Simulation summary

| crystal | system | theory | remark | result |
|---|---|---|---|---|
| TiN(111), with a full layer of NH in the places of the next N | N atom (in C6H18N3Ti; bonded to 2 H and Ti) of the adsorbed product of the step N-Ti(NEtMe)3* + NH3 → N-Ti(NH2)(NEtMe)2* + HNEtMe (earlier: Ti(NEtMe)4 binds at N-H and loses NEtMe as HNEtMe), coverage 1.08 per nm² | r2SCAN+rVV10 | an idealized termination; the product may have lower forms | bonded N–H distance 1.01 Å; bonded N–Ti distance 1.98 Å; height relative to the topmost heavy atom of the surface before adsorption 2.5 Å |
| NH2/NH-terminated β-Si3N4(0001) with 6.0 NH2 nm⁻² and 6.0 NH nm⁻² | surface N atom (bonded to H and Si, and to N of the adsorbate; level with the adsorbate-free surface's top heavy atom) beside reacted atomic N (turned into NH (with H from the slab, on N)), adsorbate coverage of 0.67 per nm² | r2SCAN+rVV10 | other products may be lower | bonded N–H distance 1.02 Å; bonded N–Si distance 1.76 Å; N–N bond distance to the adsorbed species 1.35 Å |